Computed values

At the r2SCAN on HSE06 geometries level, a lithium atom occupying a gallium lattice site complexed with an iron atom occupying a gallium lattice site in GaN (charge -2, spin 5/2, about Cs symmetry, nucleus: Ga with 4 N at 1.93 to 1.96 Å, 3.21 Å from the atom with the most spin, mean of 2 alike) shows a quadrupole coupling eQVzz/h of ⁶⁹Ga of -5.68 MHz and a net spin on the atom (in its Voronoi cell) of 0.011 electrons.
At the DD-PBE0 on HSE06 geometries level, Li on Ga's site next to interstitial Li in beta-Ga2O3 (space group C2/m) (charge 0, spin 1/2, on the Ga site with 4 O at a mean 1.84 Å, about C1 symmetry, nucleus: Ga with 4 O at 1.81 to 1.88 Å, 1.88 Å from the atom with the most spin) (remark: a lower, rearranged state exists) shows a quadrupole coupling eQVzz/h of ⁶⁹Ga of -25.2 MHz and a net spin on the atom (in its Voronoi cell) of -0.005 electrons.